First-principles data

According to PW91, Sc4Ti3O12 (R-3) has a calculated smallest direct gap of 2.680 eV.

According to LDA, Ta2Nb3MoC6 (P3m1) (remark: doubtful: it includes the strain energy of another functional's geometry) has a formation energy from the elements of -0.55 eV per atom.

At the PBE+U level, SrCrB3O7 (Cmme) shows a maximum spin magnetic moment on a single atom of 2.950 μ_B.

According to PET-MAD-S 1.6 (machine-learned potential), BaCd4La (F-43m) has a bulk modulus of 42 GPa.

According to PBE, cubic SrTiO3 (Pm-3m) has a lowest ω_opt(Γ) (< 0 if imaginary) of -138.1 cm⁻¹ and a ⟨ε_∞⟩ of 6.287. Experiment gives it an electronic permittivity of 6.1 (refractive index squared).

At the LDA level, MgMnTe2 (P-4m2) (+1.2% uniaxial strain along [001]) shows a maximum spin magnetic moment on a single atom of 3.986 μ_B.

According to EAM (force field), C16 Zr2Ni (+3% biaxial strain in the (100) plane) has an E_strained − E_unstrained of 8.140 meV per atom and a mean in-plane stress (negative in compression) of 2.458 GPa.

At the PET-OMat-S (machine-learned potential) level, VNi2 (I4/mmm) shows a C11 of 224.2 GPa, a C12 of 224.9 GPa, a C13 of 130.4 GPa, a C33 of 339.2 GPa and a C44 of 91.33 GPa.

At the PBE level, Cu2H2OS (Pm) (+1.6% biaxial strain in the (001) plane) shows a unit-cell edge length a of 4.363 Å, a cell parameter along the b axis of 3.820 Å, a c lattice constant of 4.298 Å, a density ρ of 4.107 g/cm^3, a ⟨d_NN⟩ of 1.489 Å and a shortest Cu–neighbor distance in the first coordination shell of 2.011 Å.

According to PBE, YCd2Si2 (P-3m1) has a density of states at the Fermi energy of 0.350 states/eV per atom.

According to PBE0@PBE, W3MoSe7Te (P3m1) (+2% uniaxial strain along [1-100]) has a calculated band gap of 1.83 eV.

According to PBEsol, ZrTi2PdSi4 (Pm) (-3% uniaxial strain along [010]) has an E_strained − E_unstrained of 6.377 meV per atom and an applied uniaxial stress (σ > 0 for tension) of -4.178 GPa.

At the PBE level, SrHfSb6 (Cm) (at 6 GPa) shows an average DOS within approximately ±0.2 eV of the Fermi level of 0.450 states/eV per atom.

According to PBE+D2, ordered AlSb0.75As0.25 (Amm2) has a CBM effective mass of 0.09 mₑ.

According to PBEsol, CoCdB2 (Amm2) has an average DOS within approximately ±0.2 eV of the Fermi level of 0.547 states/eV per atom and a mean Fermi speed of 2.966 10⁵ m/s.

According to PBE, W2TaGeSi5 (Cm) has an atomic volume of 14.3 Å3/atom.

According to PBEsol, a sheet of WSe2 has a calculated band gap of 1.66 eV.

According to PET-MAD-S 1.6 (machine-learned potential), Ti2IrPtSi4 (Pm) has a bulk modulus of 147 GPa.

According to PBEsol, Fe3NiB4 (Imm2) has an average DOS within approximately ±0.2 eV of the Fermi level of 0.532 states/eV per atom, a spin polarisation near the Fermi level of -54.71 % and a maximum spin magnetic moment on a single atom of 1.347 μ_B.

At the GW (G0W0@PBE) level, villiaumite (NaF) (-2% biaxial strain in the (111) plane) shows a calculated band gap of 10.56 eV. In the lab, unstrained NaF (Fm-3m) shows a band gap of 11.0 eV.

At the PBE level, Cd6MgSeTe6 (Cm) shows a CBM effective mass of 0.07 mₑ.

At the SevenNet-l3i5 (machine-learned potential) level, LiCuGa2Se4 (I-4) shows a formation energy from the elements of -0.70 eV per atom.

According to Stillinger-Weber (force field), ordered Cd0.5Zn0.5Se (R3m) (+3% biaxial strain in the (0001) plane) has an atomic volume of 26.0 Å3/atom.

According to TPSS, ordered YSc0.5In0.5N2 (Pmmm) (+4.5% shear strain between [100] and [010]) has a calculated band gap of 0.58 eV.